Relaxed structures from a DFT study of C on Te's site in BiSbTe3 (P2/m)

They can include metastable forms and reference structures, such as a clean host or a free molecule. Learned potentials proposed many of the starting structures, and made any amorphous part.

A periodic cell (Bi10CSb10Te29, charge -2), relaxed in r2SCAN+rVV10:
50
Lattice="-7.5259 8.6777 0.0044 5.0161 4.3389 10.3884 2.5098 8.6777 -10.3928" pbc="T T T"
Bi -2.529 13.039 -8.354
Sb 1.2 10.935 -8.257
Te 3.718 10.767 -6.757
Te -3.812 15.3 -6.742
Te 0.035 8.675 -6.612
Te 0.093 13.016 -6.637
Te -1.179 6.466 -3.784
Te -1.166 10.863 -3.764
Te -1.124 15.231 -3.771
Te 2.469 8.721 -3.675
Te -5.048 13.107 -3.725
Te 2.661 12.993 -3.525
Bi -2.451 8.672 -2.077
Bi -2.518 13.039 -2.103
Sb 1.364 15.175 -2.063
Sb 1.273 6.408 -2.027
Sb 1.354 10.898 -2.028
Bi -2.42 17.382 -2.026
Sb -6.354 10.5 -1.76
Bi 5.664 13.03 -1.44
Te -3.706 10.862 -0.052
Te -0.001 4.265 -0.017
Te -3.706 6.477 -0.022
Te 3.756 10.821 0.037
Te -0.003 13.015 0.042
Te -3.746 15.188 -0.009
Te -0.016 8.661 0.062
Te 3.747 15.221 0.052
Te 0.001 17.418 0.056
Bi -5.553 8.681 1.379
Sb -1.21 15.139 1.906
Bi 2.452 4.357 1.982
Sb -1.289 6.633 1.978
Bi 2.468 8.673 2.04
Sb -1.313 10.803 1.994
Bi 2.457 13.008 2.046
Sb 6.231 10.768 2.125
Te -2.659 8.681 3.523
Te 5.12 8.65 3.705
Te -2.439 13.007 3.671
Te 1.215 6.473 3.756
Te 1.196 10.81 3.779
Te 1.192 15.205 3.761
Te -0.013 13.007 6.649
Te 3.818 6.363 6.724
Te -0.08 8.618 6.661
Te -3.703 10.966 6.763
Bi 2.456 8.605 8.259
Sb -1.331 11.245 8.652
C -2.067 13.045 9.783

A periodic cell (Bi20CSb20Te59, charge -2), relaxed in r2SCAN+rVV10:
100
Lattice="10.0357 4.3389 -10.3972 -2.5098 13.0166 10.3928 12.5419 4.3389 10.384" pbc="T T T"
Te 11.242 6.408 -6.765
Te 7.565 4.337 -6.638
Te 13.914 6.526 -3.76
Te 10.003 4.367 -3.675
Te 6.375 6.537 -3.738
Te 10.001 8.672 -3.695
Bi 4.964 4.347 -2.093
Bi 12.589 8.681 -2.05
Sb 8.838 10.918 -2.092
Sb 8.783 6.489 -1.971
Sb 16.397 6.598 -2.032
Te 3.828 2.159 -0.018
Te 7.538 4.34 -0.019
Te 3.792 6.5 -0.01
Te 11.314 6.508 0.007
Te 7.544 8.675 0.03
Te 15.063 8.685 0.008
Te 11.311 10.853 -0.013
Te 18.808 10.87 0.031
Te 7.538 13.052 0.023
Bi 9.478 17.35 1.357
Sb 6.336 10.824 1.922
Bi 2.533 4.321 2.041
Bi 10.005 4.307 2.013
Sb 6.318 6.489 1.968
Sb 13.809 6.49 2
Bi 2.536 8.671 2.024
Bi 10.057 8.663 2.038
Bi 17.546 8.694 2.045
Sb 13.825 10.877 1.97
Bi 10.036 13.028 2.011
Bi 17.494 13.039 1.977
Sb 13.752 15.262 2.009
Sb 21.297 10.919 2.084
Sb 6.246 15.119 2.093
Te 12.366 17.354 3.507
Te 8.722 15.26 3.636
Te 5.113 4.303 3.705
Te 1.235 6.48 3.744
Te 8.732 6.484 3.746
Te 5.126 8.663 3.669
Te 12.631 8.674 3.692
Te 8.733 10.847 3.732
Te 16.241 10.879 3.742
Te 5.11 13.023 3.683
Te 12.612 13.037 3.682
Te 20.147 12.997 3.671
Te 16.229 15.198 3.741
Te 16.243 6.507 3.761
Te 3.892 6.485 6.623
Te 3.875 10.835 6.615
Te 11.383 10.831 6.637
Te 3.868 15.207 6.622
Te 11.391 15.206 6.64
Te 18.895 15.221 6.623
Te -0.057 8.677 6.681
Te 7.509 8.663 6.713
Te 14.987 8.695 6.692
Te 7.494 13.039 6.717
Te 15.014 13.048 6.715
Te 15.013 17.384 6.694
Te 11.375 6.404 6.764
Te 7.721 4.347 6.888
Bi 2.466 8.645 8.27
Sb 13.839 10.776 8.344
Bi 2.569 13.013 8.314
Sb 6.339 6.463 8.392
Bi 10.096 8.635 8.37
Sb 6.284 10.82 8.419
Bi 10.072 13.012 8.363
Bi 17.6 13.034 8.37
Sb 6.276 15.197 8.419
Sb 13.825 15.211 8.386
Bi 10.09 17.377 8.357
Bi 17.612 17.419 8.352
Sb 13.716 6.134 8.649
Sb -1.342 11.243 8.657
Bi 10.656 4.354 8.933
Te 12.571 8.638 10.409
Te 5.014 8.693 10.388
Te 1.316 10.836 10.368
Te 8.816 10.851 10.382
Te 5.049 13.012 10.375
Te 12.564 13.018 10.414
Te 8.81 15.188 10.381
Te 16.326 15.197 10.391
Te 12.554 17.344 10.427
Te 16.29 19.517 10.424
Sb 11.358 10.858 12.347
Bi 7.539 13.011 12.434
Sb 3.715 15.107 12.444
Sb 11.331 15.181 12.359
Bi 15.027 17.36 12.41
Te 10.12 12.985 14.084
Te 13.761 15.156 14.145
Te 10.097 17.344 14.071
Te 6.214 15.156 14.155
Te 12.542 17.361 17.049
Te 8.855 15.308 17.154
C 10.449 17.364 20.194

A periodic cell (Bi10CSb10Te29, charge -2), relaxed in r2SCAN+rVV10 with forces of up to 0.20 eV/Å left:
50
Lattice="-7.5259 8.6777 0.0044 5.0161 4.3389 10.3884 2.5098 8.6777 -10.3928" pbc="T T T"
C 2.491 8.775 -9.767
Sb 1.519 10.436 -8.751
Bi -2.435 13.083 -8.262
Te 0.105 8.623 -6.741
Te 0.122 13.047 -6.673
Te -3.81 15.205 -6.651
Te 3.719 10.851 -6.639
Te -1.186 6.489 -3.769
Te -1.175 10.831 -3.797
Te -1.213 15.162 -3.781
Te 2.44 8.633 -3.689
Te -5.199 12.835 -3.563
Te 2.556 13.023 -3.639
Bi -2.468 12.975 -2.052
Bi -2.444 8.669 -2.045
Bi 5.068 13.014 -2
Bi -2.464 17.305 -2.041
Sb 1.239 6.471 -1.931
Sb -6.364 10.747 -1.864
Sb 1.293 10.8 -1.932
Sb 1.239 15.162 -1.901
Te 0.027 8.682 -0.057
Te 0.039 12.995 -0.079
Te 0.004 4.32 -0.01
Te -3.767 6.519 -0.017
Te 3.766 10.834 -0.031
Te -3.768 10.855 0.001
Te -3.751 15.169 -0.008
Te 3.765 15.177 -0.037
Te 0.024 17.33 -0.023
Sb 6.599 11.373 1.575
Bi -5.417 8.727 1.728
Bi 2.545 13.018 2.032
Sb -1.228 15.276 2.022
Bi 2.479 4.333 2.07
Sb -1.326 6.512 2.129
Bi 2.593 8.683 2.054
Sb -1.27 10.801 2.063
Te -2.513 8.704 3.644
Te 5.147 8.664 3.622
Te -2.408 12.995 3.688
Te 1.196 6.532 3.775
Te 1.234 10.851 3.754
Te 1.235 15.194 3.765
Te 3.793 6.505 6.648
Te -3.716 10.838 6.6
Te -0.132 8.79 6.73
Te -0.086 13.039 6.695
Sb -1.265 10.861 8.339
Bi 2.511 8.693 8.382

A periodic cell (Bi20CSb20Te59, charge -2), relaxed in r2SCAN+rVV10:
100
Lattice="10.0357 4.3389 -10.3972 -2.5098 13.0166 10.3928 12.5419 4.3389 10.384" pbc="T T T"
C 9.898 4.34 -9.787
Te 7.57 4.325 -6.705
Te 11.215 6.449 -6.678
Te 6.311 6.514 -3.772
Te 13.899 6.542 -3.764
Te 9.98 4.349 -3.71
Te 9.955 8.721 -3.698
Bi 12.548 8.704 -2.064
Bi 5.039 4.316 -2.024
Sb 8.746 6.537 -1.986
Sb 16.364 6.503 -1.966
Sb 8.715 10.866 -1.937
Te 3.751 2.175 -0.018
Te 7.521 4.35 -0.046
Te 3.747 6.49 -0.003
Te 11.277 6.509 -0.023
Te 7.512 8.669 -0.038
Te 15.045 8.683 -0.007
Te 11.274 10.85 -0.013
Te 18.794 10.853 -0.005
Te 7.511 13.035 -0.02
Sb 21.55 10.375 1.641
Sb 6.496 15.646 1.636
Bi 9.544 17.345 1.628
Bi 10.006 4.333 1.989
Sb 6.259 6.489 1.991
Sb 13.823 6.504 1.952
Bi 2.472 8.655 2.011
Bi 9.999 8.694 1.988
Sb 13.808 10.861 1.96
Bi 9.977 13.058 2.039
Sb 13.754 15.251 2.021
Bi 2.455 4.278 2.088
Bi 17.572 8.668 2.054
Sb 6.224 10.923 2.068
Bi 17.62 13.031 2.119
Te 12.589 8.667 3.635
Te 12.471 17.348 3.584
Te 5.089 4.318 3.706
Te 8.702 6.496 3.718
Te 16.227 6.488 3.741
Te 5.057 8.647 3.672
Te 5.089 13.012 3.672
Te 12.58 13.019 3.667
Te 20.141 12.998 3.704
Te 8.703 15.213 3.697
Te 1.171 6.496 3.79
Te 8.695 10.844 3.751
Te 16.221 10.828 3.758
Te 16.213 15.2 3.751
Te 3.83 10.851 6.636
Te 3.828 15.186 6.623
Te 11.355 15.184 6.622
Te 18.85 15.195 6.644
Te 3.853 6.53 6.657
Te 11.35 6.498 6.656
Te 7.462 8.688 6.716
Te 11.351 10.844 6.652
Te 7.452 13.029 6.676
Te 14.956 12.995 6.704
Te 14.975 17.364 6.694
Te 7.685 4.341 6.848
Te 14.92 8.582 6.764
Te -0.122 8.785 6.779
Bi 10.021 13.024 8.339
Bi 17.535 12.995 8.345
Bi 17.537 17.335 8.346
Bi 10.076 17.386 8.333
Sb 13.773 6.492 8.403
Bi 2.559 8.697 8.396
Bi 10.035 8.676 8.373
Sb -1.292 10.848 8.396
Sb 6.257 10.86 8.397
Bi 2.516 13.01 8.355
Sb 13.758 15.148 8.41
Sb 6.272 15.227 8.363
Bi 10.2 4.336 8.532
Sb 6.307 6.529 8.482
Sb 13.738 10.824 8.476
Te 5.036 8.674 10.368
Te 12.535 8.657 10.389
Te 1.244 10.84 10.374
Te 8.767 10.838 10.395
Te 5.006 13.02 10.385
Te 12.53 13.008 10.355
Te 8.768 15.184 10.362
Te 16.294 15.179 10.39
Te 12.543 17.349 10.371
Te 16.292 19.534 10.38
Bi 7.494 13.014 12.402
Sb 3.72 15.105 12.433
Sb 11.293 15.184 12.37
Sb 11.233 10.757 12.514
Bi 15.123 17.344 12.46
Te 10.082 17.342 14.042
Te 10.075 13.035 14.078
Te 6.191 15.178 14.121
Te 13.707 15.173 14.115
Te 8.829 15.204 17.05
Te 12.478 17.362 17.071

A periodic cell (Bi10CSb10Te29), relaxed in HSE06:
50
Lattice="-7.5259 8.6777 0.0044 5.0161 4.3389 10.3884 2.5098 8.6777 -10.3928" pbc="T T T"
Bi -2.47 12.907 -8.442
Sb 1.229 10.787 -8.233
Te 0.083 12.853 -6.71
Te -0.003 8.641 -6.575
Te 3.71 10.85 -6.562
Te -3.8 15.159 -6.59
Te -1.307 6.496 -3.691
Te -1.305 10.836 -3.693
Te -5.095 13.218 -3.657
Te -1.208 15.175 -3.703
Te 2.38 8.734 -3.623
Te 2.493 12.955 -3.584
Sb 1.306 15.087 -2.081
Sb 1.234 6.502 -1.984
Bi -2.571 8.685 -1.988
Sb 1.307 10.887 -2.018
Bi -2.562 13.019 -2.047
Bi -2.479 17.373 -2.01
Sb -6.283 10.881 -1.696
Te -0.082 4.292 0.049
Te -3.84 6.495 0.017
Te 3.691 6.534 0.025
Te -3.855 10.841 0.007
Te 3.725 10.888 -0.018
Te -0.132 8.693 0.127
Te 3.747 15.127 0.072
Te -0.064 17.391 0.068
Te -0.096 12.997 0.163
Bi 2.526 8.802 1.893
Sb -1.19 6.568 1.987
Sb -1.229 10.956 2.025
Bi 2.481 13.036 2.041
Sb -1.238 15.174 1.974
Bi 2.394 4.386 2.056
Sb 6.341 10.903 2.137
Bi -5.007 8.659 2.161
Te 5.128 8.835 3.623
Te 1.136 6.547 3.704
Te -2.507 8.588 3.725
Te -2.512 13.084 3.683
Te 1.144 15.173 3.741
Te 1.107 10.865 3.766
Te 3.857 6.659 6.494
Te -3.672 10.698 6.531
Te -0.12 8.467 6.673
Te -0.378 13.011 6.837
Bi 3.465 4.356 8.236
Bi 2.431 8.584 8.285
Sb -1.264 10.864 8.649
C -1.75 13.043 8.648

A periodic cell (Bi10CSb10Te29, charge -2), relaxed in HSE06 with forces of up to 0.13 eV/Å left:
50
Lattice="-7.5259 8.6777 0.0044 5.0161 4.3389 10.3884 2.5098 8.6777 -10.3928" pbc="T T T"
Sb 1.552 10.711 -8.613
Bi -2.471 13.059 -8.369
Te 0.241 8.539 -6.979
Te -3.952 15.25 -6.899
Te 0.036 13.09 -6.697
Te 3.742 10.9 -6.594
Te -1.186 6.464 -3.751
Te -1.25 10.791 -3.787
Te 2.405 8.64 -3.674
Te 2.38 12.962 -3.719
Te -1.191 15.159 -3.718
Te -5.162 12.944 -3.604
Bi 4.834 12.952 -2.157
Sb 1.301 6.419 -2.09
Bi -2.59 12.986 -2.132
Bi -2.472 8.627 -2.038
Bi -2.51 17.3 -2.028
Sb 1.211 10.776 -1.914
Sb 1.167 15.146 -1.863
Sb -6.634 10.303 -1.171
Te 3.68 10.799 -0.057
Te 0.029 12.994 -0.069
Te 0.017 4.362 0.021
Te -3.812 6.536 0.006
Te -0.027 8.705 -0.013
Te -3.728 10.873 0.026
Te -3.766 15.149 -0.01
Te 3.809 15.143 -0.042
Te -0.034 17.199 -0.038
C 0.19 0.501 0.592
Sb 6.757 11.646 1.27
Bi -5.202 8.843 1.885
Bi 2.565 8.698 2.038
Sb -1.257 10.779 2.01
Bi 2.486 13.008 1.965
Sb -1.268 15.254 2.04
Bi 2.561 4.394 2.109
Sb -1.314 6.479 2.074
Te 5.157 8.729 3.508
Te -2.451 8.708 3.623
Te 1.243 10.863 3.726
Te -2.413 12.989 3.716
Te 1.217 15.193 3.716
Te 1.176 6.54 3.752
Te -3.746 10.788 6.593
Te -0.095 8.709 6.728
Te 3.826 6.431 6.837
Te -0.204 12.992 6.896
Sb -1.262 10.732 8.285
Bi 2.528 8.634 8.398

A periodic cell (Bi10CSb10Te29, charge -1, net moment 1 μB), relaxed in HSE06:
50
Lattice="-7.5259 8.6777 0.0044 5.0161 4.3389 10.3884 2.5098 8.6777 -10.3928" pbc="T T T"
Sb 1.581 10.746 -8.597
Bi -2.476 13.063 -8.367
Te 0.248 8.532 -7.003
Te -3.973 15.253 -6.925
Te 0.031 13.105 -6.687
Te 3.747 10.907 -6.562
Te -1.184 6.475 -3.765
Te -1.269 10.805 -3.819
Te 2.405 8.651 -3.697
Te 2.378 12.95 -3.729
Te -1.186 15.163 -3.718
Te -5.167 12.975 -3.643
Bi -2.6 12.991 -2.16
Bi 4.836 12.958 -2.174
Sb 1.305 6.444 -2.118
Bi -2.472 8.632 -2.061
Bi -2.518 17.297 -2.044
Sb 1.206 10.78 -1.912
Sb 1.152 15.141 -1.83
Sb -6.607 10.346 -1.154
Te 3.642 10.782 -0.058
Te 0.026 12.976 -0.071
Te 0.029 4.368 0.021
Te -3.807 6.542 0.013
Te -0.028 8.714 -0.016
Te -3.712 10.887 0.04
Te 3.819 15.14 -0.038
Te -3.773 15.153 -0.003
Te -0.055 17.172 -0.021
C 0.233 0.563 0.633
Sb 6.784 11.7 1.239
Bi -5.185 8.871 1.9
Bi 2.482 13.011 1.97
Sb -1.267 15.239 2.049
Bi 2.556 4.397 2.135
Sb -1.315 6.512 2.123
Bi 2.554 8.691 2.061
Sb -1.239 10.783 2.062
Te 5.134 8.665 3.558
Te -2.439 8.715 3.67
Te -2.407 12.972 3.749
Te 1.215 15.187 3.728
Te 1.167 6.524 3.793
Te 1.258 10.865 3.761
Te -3.738 10.79 6.592
Te -0.076 8.695 6.729
Te 3.831 6.43 6.836
Te -0.205 12.986 6.876
Sb -1.256 10.73 8.262
Bi 2.525 8.635 8.395

A periodic cell (Bi10CSb10Te29, charge -1, net moment 1 μB), relaxed in HSE06:
50
Lattice="-7.5259 8.6777 0.0044 5.0161 4.3389 10.3884 2.5098 8.6777 -10.3928" pbc="T T T"
Bi -2.475 12.909 -8.449
Sb 1.232 10.747 -8.208
Te 0.065 12.881 -6.722
Te 0.009 8.637 -6.587
Te 3.685 10.83 -6.555
Te -3.817 15.178 -6.59
Te -1.288 6.486 -3.704
Te -1.286 10.835 -3.688
Te -5.078 13.226 -3.666
Te -1.193 15.197 -3.695
Te 2.381 8.738 -3.603
Te 2.49 12.962 -3.538
Bi -2.55 13.018 -2.056
Sb 1.307 15.11 -2.052
Sb 1.245 6.503 -1.977
Bi -2.541 8.684 -1.987
Bi -2.481 17.377 -2.018
Sb 1.307 10.908 -1.946
Sb -6.261 10.87 -1.717
Te -0.074 4.269 0.029
Te -3.835 6.488 0.016
Te 3.689 6.517 0.032
Te -3.844 10.835 -0.008
Te 3.732 10.883 0.008
Te -0.13 8.669 0.095
Te -0.07 12.999 0.116
Te 3.741 15.139 0.074
Te -0.082 17.406 0.087
Bi 2.563 8.774 1.933
Bi 2.378 4.373 2.043
Sb -1.206 6.573 2.001
Sb -1.234 10.949 2.008
Sb 6.446 11.088 2.049
Bi 2.449 13.032 2.012
Sb -1.286 15.251 2.048
Bi -5.115 8.628 2.123
Te 5.08 8.744 3.627
Te 1.113 6.524 3.714
Te -2.518 8.626 3.665
Te -2.524 13.031 3.673
Te 1.135 15.187 3.745
Te 1.107 10.858 3.759
Te 3.864 6.618 6.475
Te -3.692 10.707 6.557
Te -0.111 8.472 6.666
Te -0.373 12.996 6.816
Bi 2.447 8.56 8.244
Bi 3.475 4.347 8.299
Sb -1.252 10.883 8.69
C -1.728 13.039 8.652

A periodic cell (Bi10CSb10Te29), relaxed in DD-RSH-CAM:
50
Lattice="-7.5259 8.6777 0.0044 5.0161 4.3389 10.3884 2.5098 8.6777 -10.3928" pbc="T T T"
Bi -2.476 12.922 -8.417
Sb 1.223 10.797 -8.243
Te 0.103 12.868 -6.687
Te 0.01 8.637 -6.566
Te -3.793 15.142 -6.551
Te 3.71 10.845 -6.527
Te -1.311 6.5 -3.719
Te -1.285 10.836 -3.71
Te -5.103 13.197 -3.664
Te -1.208 15.175 -3.725
Te 2.382 8.726 -3.643
Te 2.529 12.964 -3.594
Sb 1.314 15.092 -2.076
Sb 1.225 6.509 -1.987
Bi -2.592 8.682 -2.011
Sb 1.309 10.892 -2.015
Bi -2.555 13.014 -2.049
Bi -2.499 17.366 -2.017
Sb -6.315 10.892 -1.715
Te -3.835 6.5 0.021
Te 3.693 6.525 0.025
Te -3.86 10.843 0.017
Te 3.765 10.9 -0.019
Te -0.088 4.313 0.055
Te -0.116 8.695 0.105
Te -0.082 13.001 0.132
Te 3.761 15.125 0.064
Te -0.057 17.378 0.068
Bi 2.515 8.794 1.915
Sb -1.201 6.551 1.999
Sb -1.243 10.931 2.027
Bi 2.48 13.033 2.046
Sb -1.243 15.176 1.985
Bi 2.399 4.383 2.077
Sb 6.332 10.894 2.118
Bi -5.002 8.657 2.176
Te 5.143 8.823 3.641
Te 1.146 6.569 3.749
Te -2.507 13.067 3.706
Te -2.501 8.607 3.76
Te 1.112 10.862 3.789
Te 1.159 15.169 3.766
Te 3.859 6.687 6.469
Te -3.671 10.677 6.499
Te -0.132 8.489 6.645
Te -0.391 13.012 6.813
Bi 3.432 4.354 8.205
Bi 2.418 8.594 8.288
Sb -1.291 10.852 8.622
C -1.764 13.044 8.638

A periodic cell (Bi10CSb10Te29, charge -2), relaxed in DD-RSH-CAM:
50
Lattice="-7.5259 8.6777 0.0044 5.0161 4.3389 10.3884 2.5098 8.6777 -10.3928" pbc="T T T"
Sb 1.537 10.707 -8.606
Bi -2.478 13.053 -8.353
Te 0.235 8.544 -6.944
Te -3.944 15.241 -6.855
Te 0.054 13.055 -6.683
Te 3.735 10.9 -6.566
Te -1.191 6.467 -3.785
Te -1.24 10.787 -3.82
Te -1.195 15.158 -3.757
Te 2.403 8.648 -3.696
Te 2.372 12.971 -3.733
Te -5.178 12.916 -3.607
Bi 4.853 12.957 -2.165
Sb 1.293 6.416 -2.091
Bi -2.478 8.63 -2.053
Bi -2.585 12.982 -2.142
Bi -2.51 17.301 -2.043
Sb 1.21 10.783 -1.923
Sb 1.172 15.152 -1.882
Sb -6.643 10.29 -1.174
Te 3.698 10.809 -0.057
Te 0.019 12.997 -0.062
Te 0.02 4.368 0.023
Te -3.815 6.532 0.002
Te -0.024 8.692 -0.009
Te -3.73 10.871 0.025
Te -3.765 15.149 -0.01
Te 3.808 15.145 -0.045
Te -0.033 17.222 -0.035
C 0.18 0.489 0.603
Sb 6.751 11.624 1.275
Bi -5.202 8.83 1.902
Bi 2.566 8.705 2.05
Sb -1.254 10.784 2.011
Bi 2.495 13.01 1.984
Sb -1.263 15.257 2.046
Bi 2.556 4.389 2.117
Sb -1.31 6.471 2.072
Te 5.171 8.754 3.52
Te -2.462 8.705 3.64
Te -2.403 12.996 3.734
Te 1.181 6.546 3.777
Te 1.241 10.866 3.759
Te 1.221 15.19 3.753
Te -3.749 10.793 6.56
Te -0.099 8.705 6.706
Te 3.831 6.44 6.796
Te -0.203 13.011 6.864
Sb -1.265 10.74 8.282
Bi 2.53 8.638 8.381

A periodic cell (Bi10CSb10Te29, charge -1, net moment 1 μB), relaxed in DD-RSH-CAM:
50
Lattice="-7.5259 8.6777 0.0044 5.0161 4.3389 10.3884 2.5098 8.6777 -10.3928" pbc="T T T"
Sb 1.557 10.725 -8.599
Bi -2.484 13.056 -8.349
Te 0.237 8.545 -6.958
Te -3.954 15.239 -6.864
Te 0.049 13.07 -6.675
Te 3.735 10.906 -6.547
Te -1.188 6.474 -3.792
Te -1.251 10.802 -3.839
Te -1.199 15.162 -3.761
Te 2.399 8.646 -3.717
Te 2.373 12.975 -3.743
Te -5.191 12.928 -3.613
Bi 4.853 12.965 -2.181
Sb 1.294 6.428 -2.094
Bi -2.478 8.632 -2.066
Bi -2.597 12.987 -2.146
Bi -2.523 17.301 -2.059
Sb 1.206 10.781 -1.93
Sb 1.161 15.147 -1.868
Sb -6.609 10.327 -1.169
Te 3.673 10.8 -0.061
Te 0.017 12.982 -0.062
Te 0.021 4.376 0.035
Te -3.81 6.538 0.007
Te -0.025 8.702 -0.01
Te -3.712 10.881 0.049
Te 3.81 15.143 -0.045
Te -3.771 15.16 -0.007
Te -0.04 17.216 -0.03
C 0.217 0.527 0.628
Sb 6.764 11.663 1.257
Bi -5.194 8.845 1.918
Bi 2.493 13.018 1.988
Sb -1.263 15.255 2.046
Bi 2.552 4.394 2.136
Sb -1.314 6.501 2.117
Bi 2.564 8.706 2.068
Sb -1.24 10.791 2.059
Te 5.153 8.706 3.561
Te -2.444 8.712 3.693
Te 1.179 6.536 3.805
Te 1.257 10.872 3.789
Te -2.395 12.998 3.753
Te 1.216 15.189 3.764
Te -3.738 10.795 6.552
Te -0.086 8.691 6.696
Te 3.846 6.444 6.796
Te -0.203 13.005 6.853
Sb -1.254 10.728 8.259
Bi 2.53 8.64 8.381

A periodic cell (Bi10CSb10Te29, charge -1, net moment 1 μB), relaxed in DD-RSH-CAM:
50
Lattice="-7.5259 8.6777 0.0044 5.0161 4.3389 10.3884 2.5098 8.6777 -10.3928" pbc="T T T"
Bi -2.473 12.923 -8.41
Sb 1.248 10.739 -8.242
Te 0.098 12.886 -6.721
Te 0.029 8.63 -6.587
Te -3.806 15.162 -6.566
Te 3.695 10.82 -6.531
Te -1.301 6.488 -3.727
Te -1.269 10.833 -3.716
Te -5.085 13.205 -3.663
Te -1.194 15.185 -3.714
Te 2.391 8.729 -3.618
Te 2.537 12.966 -3.557
Bi -2.541 13.013 -2.05
Sb 1.322 15.107 -2.053
Sb 1.223 6.509 -1.975
Bi -2.565 8.683 -2.006
Sb 1.303 10.906 -1.96
Bi -2.494 17.366 -2.013
Sb -6.301 10.88 -1.724
Te -0.079 4.297 0.041
Te -3.826 6.491 0.023
Te 3.691 6.508 0.036
Te -3.849 10.844 0.012
Te 3.767 10.894 0.002
Te -0.112 8.685 0.084
Te -0.057 13.007 0.095
Te 3.764 15.137 0.067
Te -0.068 17.382 0.083
Sb -1.223 6.559 2.02
Bi 2.541 8.773 1.954
Sb -1.249 10.915 2.021
Sb 6.429 11.042 2.036
Bi 2.457 13.031 2.02
Sb -1.275 15.235 2.039
Bi 2.38 4.378 2.071
Bi -5.145 8.63 2.101
Te 5.105 8.77 3.617
Te -2.54 8.641 3.676
Te -2.521 13.028 3.692
Te 1.129 6.556 3.759
Te 1.125 10.86 3.783
Te 1.163 15.178 3.775
Te 3.859 6.654 6.474
Te -3.692 10.692 6.53
Te -0.12 8.505 6.643
Te -0.387 13.006 6.805
Bi 3.428 4.349 8.27
Bi 2.425 8.574 8.262
Sb -1.292 10.868 8.667
C -1.744 13.04 8.665
